Computed values

Task: estimate the r2SCAN result for BaGaH₅ in P2₁.
Answer: centroid of the Ba-projected phonon DOS 83 cm⁻¹, centroid of the Ga-projected phonon DOS 136 cm⁻¹ and centroid of the H-projected phonon DOS 953 cm⁻¹

Q: What does r2SCAN give for GaAl₂N₃ in Cc?
A: The centroid of the Ga-projected phonon DOS is 243 cm⁻¹, the centroid of the Al-projected phonon DOS is 439 cm⁻¹ and the centroid of the N-projected phonon DOS is 617 cm⁻¹.

Task: estimate the r2SCAN result for SrAl2GeO6 in C2/c.
Answer: centroid of the Sr-projected phonon DOS 123 cm⁻¹, centroid of the Al-projected phonon DOS 482 cm⁻¹, centroid of the Ge-projected phonon DOS 303 cm⁻¹ and centroid of the O-projected phonon DOS 477 cm⁻¹

Task: estimate the r2SCAN+rVV10 result for C₂H₁₃B₁₁KNO in C2/m.
Answer: centroid of the K-projected phonon DOS 99 cm⁻¹, centroid of the B-projected phonon DOS 724 cm⁻¹, centroid of the C-projected phonon DOS 856 cm⁻¹, centroid of the O-projected phonon DOS 470 cm⁻¹, centroid of the N-projected phonon DOS 749 cm⁻¹ and centroid of the H-projected phonon DOS 1435 cm⁻¹

Q: What does r2SCAN give for Ni8Ir in I4/mmm?
A: The centroid of the Ni-projected phonon DOS is 207 cm⁻¹ and the centroid of the Ir-projected phonon DOS is 137 cm⁻¹.

Task: estimate the r2SCAN+U result for Cr(SeO₃)F in P1̄.
Answer: centroid of the Cr-projected phonon DOS 315 cm⁻¹, centroid of the Se-projected phonon DOS 260 cm⁻¹, centroid of the O-projected phonon DOS 455 cm⁻¹ and centroid of the F-projected phonon DOS 301 cm⁻¹

Q: What does r2SCAN+U give for ZnCoIrO₆ in P3̄1c?
A: The centroid of the Zn-projected phonon DOS is 146 cm⁻¹, the centroid of the Co-projected phonon DOS is 318 cm⁻¹, the centroid of the Ir-projected phonon DOS is 195 cm⁻¹ and the centroid of the O-projected phonon DOS is 470 cm⁻¹.

Task: estimate the r2SCAN result for YPt₂B in P6₂22.
Answer: phonon band center 226 cm⁻¹, ΘD from the first moment of the phonon DOS 433 K, largest gap in the phonon spectrum 178 cm⁻¹, phonon zero-point energy EZP 41.9 meV per atom and isochoric specific heat capacity (298 K) 0.177 J g⁻¹ K⁻¹

Q: What does r2SCAN give for La3TaO7 in P-1?
A: The centroid of the La-projected phonon DOS is 139 cm⁻¹, the centroid of the Ta-projected phonon DOS is 169 cm⁻¹ and the centroid of the O-projected phonon DOS is 382 cm⁻¹.

Task: estimate the r2SCAN result for Zr3Pd4Bi4 in I-42m.
Answer: centroid of the Zr-projected phonon DOS 160 cm⁻¹, centroid of the Pd-projected phonon DOS 140 cm⁻¹ and centroid of the Bi-projected phonon DOS 97 cm⁻¹

Q: What does r2SCAN+U give for Li₂NiO₃ in C2/m?
A: The centroid of the Li-projected phonon DOS is 389 cm⁻¹, the centroid of the Ni-projected phonon DOS is 371 cm⁻¹ and the centroid of the O-projected phonon DOS is 477 cm⁻¹.

Task: estimate the r2SCAN result for A-type praseodymium(III) oxide.
Answer: centroid of the Pr-projected phonon DOS 144 cm⁻¹ and centroid of the O-projected phonon DOS 364 cm⁻¹